Computed values

Task: estimate the DFT (PBEsol) result for Cs$_{3}$TeO$_{4}$H (space group P-43m).
Answer: hole mass (harmonic mean over directions) 0.669 m_e, shear modulus (Hill average) 9.54 GPa, Young's modulus (Hill average) 24.58 GPa, elastic constant C11 30.14 GPa and elastic constant C12 13.95 GPa

Task: estimate the PET-OMat-S (machine-learned potential) result for Pt$_{5}$CdAs (space group P4/mmm).
Answer: volume 17 Å³ per atom